First-principles data

compound  symmetry  method  result
Pt5Nb  No. 65  r²SCAN  absorption cross section per unit volume of a small sphere in water from 400 to 700 nm 8.1 μm²/μm³; absorption cross section per unit volume of a small sphere in water from 700 to 1350 nm 3.3 μm²/μm³
AlIrCl6  C2  r²SCAN+rVV10  E_coh (SOC) 3.61 eV atom⁻¹
Sr3Th3PuN8  R-3m  r²SCAN  average QTAIM atomic volume of Sr 18.4 Å³; average QTAIM atomic volume of Th 20.1 Å³; average QTAIM atomic volume of Pu 15.0 Å³; average QTAIM atomic volume of N 18.4 Å³
VNb3S6  No. 182  r²SCAN  incompressibility 98 GPa
CrW2V3  No. 65  r²SCAN  Cr spin moment magnitude (with SOC) 1.77 μB
ThMn4Al8  I4/mmm  r²SCAN  average partial charge on thorium by Bader partitioning 1.41 e; average partial charge on manganese by Bader partitioning -0.92 e; average partial charge on aluminum by Bader partitioning 0.28 e
ErCoH6  R-3m  r²SCAN  E_form -0.4 eV atom⁻¹
Ca2Ag3AuGa4  P-4m2  r²SCAN  D(EF) with spin-orbit interaction 0.40 per eV per atom
Zr8O3N  No. 12  r²SCAN  elastic constant C44 116 GPa; elastic constant C55 92.9 GPa; elastic constant C66 94.4 GPa; elastic constant C15 -1.3 GPa; elastic constant C25 -32.1 GPa; elastic constant C35 32.1 GPa
AlInZr4C2  No. 187  r²SCAN  unscreened Drude plasma frequency ħω_p 3.83 eV; lowest bare plasma energy over all polarisations 1.72 eV; lowest plasmon energy 15.96 eV; absorptance averaged over the solar spectrum in the opaque limit 49 %; visible light transmittance of a 10 nm film 28 %; width of the hyperbolic region 0.00 eV
Zn4IrNiLa2  No. 38  r²SCAN  ωp 3.86 eV; root-mean-square Fermi velocity 4.90 ×10⁵ m/s; product of electrical resistivity ρ and carrier mean free path λ 17.2 ×10⁻¹⁶ Ω m²; lowest plasma frequency ωp 2.90 eV; largest principal plasma frequency 4.74 eV; resistivity scaling figure of merit ρλ for the best axis 11.4 ×10⁻¹⁶ Ω m²
CoNaRbO3  No. 15  HSE  calculated minimum direct band gap 2.18 eV
ScCu3O6  No. 65  r²SCAN shifted to the HSE06 gap  calculated absorption edge offset above Eg 0.04 eV; photon energy hν at the 10 per micron onset of direct absorption 2.27 eV; absorption coefficient at 589 nm from direct transitions 5.9 per μm; limiting efficiency of a 0.5-micrometre-thick solar cell based on the direct absorption spectrum 25.9 %
RhTi3Zr2  No. 166  r²SCAN  calculated Eg 0.0 eV
MnMgCs2Br6  No. 166  r²SCAN+U+rVV10 shifted to the HSE06 gap  photon energy hν at the 1 per micron onset of direct absorption 4.96 eV; calculated absorption edge offset above Eg 0.75 eV; photon energy hν at the 10 per micron onset of direct absorption 5.32 eV; absorption coefficient at 589 nm from direct transitions 0.00 per μm; limiting efficiency of a 0.5-micrometre-thick solar cell based on the direct absorption spectrum 0.0 %
Rh5RuHf6  No. 65  r²SCAN  width of the hyperbolic region 0.00 eV; mean imaginary part of the interband dielectric function from 800 to 2500 nm 19
InAuTi  No. 194  r²SCAN  5p-projected electron count per In site in the occupied bands 2.6; EF-referenced center of mass of the occupied In 5p partial DOS -3.40 eV
La4Ag3Au  Pm  r²SCAN  5d-projected electron count per Au site in the occupied bands 9.5; EF-referenced center of mass of the occupied Au 5d partial DOS -5.01 eV
SbSeCl9  P21/m  r²SCAN+rVV10  calculated Eg 2.4 eV
Pb3Na6P4S16  No. 160  r²SCAN  6s-projected electron count per Pb site in the occupied bands 1.9; centre of gravity of the occupied Pb 6s states with respect to the top of the valence band -6.66 eV; 6p-projected electron count per Pb site in the occupied bands 1.5; 3p-projected electron count per P site in the occupied bands 2.8; 3p-projected electron count per S site in the occupied bands 4.7; centre of gravity of the occupied S 3p states with respect to the top of the valence band -2.10 eV
Sr2BaTeO6  No. 148  r²SCAN+SOC  valence-band spin splitting 0.00 meV; valence-band spin-splitting coefficient α 0.00 eV Å; spin splitting of the conduction band 0.00 meV; SOC-induced spin-splitting parameter α (conduction band) 0.00 eV Å
InBeRbF4  No. 11  r²SCAN shifted to the HSE06 gap  static refractive index n(0) 1.65; clamped-ion dielectric permittivity ε(∞) 2.72; optical constant n at 589 nm 1.71; double refraction at long wavelengths 0.133; double refraction for 589 nm light 0.199; Abbe number 13
Mg5Ag4Au  P4/mmm  r²SCAN  calculated Eg 0.0 eV
AlTl2KF6  No. 225  r²SCAN  calculated minimum direct band gap 5.03 eV; calculated energy gap including spin-orbit interaction 4.77 eV
TlTiO5P  No. 52  r²SCAN  hole effective mass along the a axis 0.98 m_0; effective hole mass along the crystallographic c axis 1.2 m_0; effective mass of holes in the b direction 3.3 m_0
Cs3NaC2O6  No. 164  r²SCAN  EFG tensor eigenvalue Vzz for O -13.0 ×10²¹ V/m²; asymmetry parameter of the electric field gradient at O 0.90; magnitude of CQ(O) 8.02 MHz; maximum oxygen nuclear quadrupole resonance (NQR) frequency 2.16 MHz
NiMo2VP4  No. 164  r²SCAN  3p-projected electron count per P site in the occupied bands 3.6; EF-referenced center of mass of the occupied P 3p partial DOS -4.66 eV
NbInB2O6  No. 31  r²SCAN  DOS effective mass md* of the conduction band 0.92 m_0; conduction band effective density of states Nc at 300 K 2.2e+19 per cm³; ΔE to next CB 0.18 eV; mh 2.0 m_0; density-of-states mass md* for holes 2.1 m_0; effective density of states for holes at T = 300 K 7.7e+19 per cm³
GaIn3Zn4La2  No. 115  r²SCAN  4p-projected electron count per Ga site in the occupied bands 2.5; EF-referenced center of mass of the occupied Ga 4p partial DOS -2.83 eV
GdNiCuSi2  I-4m2  r²SCAN  average partial charge on gadolinium by Bader partitioning 1.58 e; average partial charge on nickel by Bader partitioning -0.52 e; average partial charge on copper by Bader partitioning -0.35 e; average partial charge on silicon by Bader partitioning -0.35 e
In3ZnMg4Ba2  No. 115  r²SCAN  mean atomic volume 29 A^3/atom
AlRuTi  No. 63  r²SCAN  EFG tensor eigenvalue Vzz for Ti 0.58 ×10²¹ V/m²; asymmetry parameter of the electric field gradient at Ti 0.43; magnitude of CQ(Ti) 3.49 MHz; maximum titanium nuclear quadrupole resonance (NQR) frequency 0.734 MHz; EFG tensor eigenvalue Vzz for Ru 0.63 ×10²¹ V/m²; asymmetry parameter of the electric field gradient at Ru 0.18